First-principles data

Task: estimate the r2SCAN result for Hf_Ta in Al2TaTi (Pmmm) (substituted fraction x = 1/8).
Answer: density of states within about 0.4 eV of the Fermi level 0.591 states/eV per atom

Task: estimate the PW91 result for C4MoSi3 (Cm).
Answer: density of states within about 0.4 eV of the Fermi level 0.232 states/eV per atom